Task: estimate the HSE06 on r²SCAN geometries result for an In atom (bonded to 6 O; 2.63 Å from the defect) at interstitial H (charge -1; as a hydroxyl; nearest metals Zn at 2.4 Å, Zn at 2.5 Å, Zn at 2.6 Å, In at 2.6 Å and Ga at 2.8 Å) in amorphous InGaZnO4 (remark: such values missed their lab check, which had only other elements; a learned potential made the glass; it may ionize in a larger cell; metals trap two of the electrons, and in HSE06 such forms are almost never as stable as charge +1).
Answer: ¹¹⁵In quadrupole coupling C_Q (eQV_zz/h) 196 MHz